Simulation summary

We ran DFT (r2SCAN) on Ag4B3C (space group P-6m2) (remark: doubtful: the cell and its end members may not have kept one structure) and found that its energy of mixing from AgB and AgC in the P63/mmc structure is -42.61 meV/atom.